- amorphous In₂O₃, O atom (bonded to 4 In at 2.12 to 2.25 Å), quenched, defect-free, sample ID 4: LAK on r2SCAN geometries (remark: such values missed their lab check; a learned potential made the glass) NQCC C_Q for ¹⁷O 1.95 MHz
- non-crystalline In–Ga–Zn oxide with [In]:[Ga]:[Zn] = 4:2:3, O atom (bonded to 2 In and 2 Zn; 3.82 Å from the defect) at interstitial H (charge +1; as a hydroxyl; nearest metals Zn at 2.4 Å, In at 2.5 Å, Zn at 2.5 Å, In at 2.6 Å and In at 2.6 Å): HSE06 on r2SCAN geometries (remark: such values missed their lab check; a learned potential made the glass) NQCC C_Q for ¹⁷O 2.42 MHz
- amorphous indium-zinc oxide (1:3 In:Zn), O atom (bonded to 1 In and 3 Zn; 2.87 Å from the defect) at an O vacancy (charge +2; the missing O was bonded to 2 In and 2 Zn; nearest metals In at 2.1 Å, Zn at 2.6 Å, Zn at 2.6 Å, In at 2.7 Å and Zn at 3.2 Å): DFT-r2SCAN (remark: such values missed their lab check; a learned potential made the glass; includes a lasting rearrangement of the glass; the sign means little, as η is near 1) NQCC C_Q for ¹⁷O -2.08 MHz, quadrupolar asymmetry parameter η_Q 0.97
- low-density a-InGaZnO₄ (ρ = 5.24 g/cm³), O atom (bonded to 1 In and 2 Ga; 3.53 Å from the defect) at an O vacancy holding one H (charge -1; as H on metal; the missing O was bonded to 2 In and 1 Ga; nearest metals In at 1.6 Å, In at 2.0 Å, In at 2.9 Å, In at 3.5 Å and Ga at 3.5 Å): HSE06 on r2SCAN geometries (remark: such values missed their lab check; a learned potential made the glass; metals trap two of the electrons, and in HSE06 such forms are almost never as stable as charge +1; the sign means little, as η is near 1) NQCC C_Q for ¹⁷O 5.02 MHz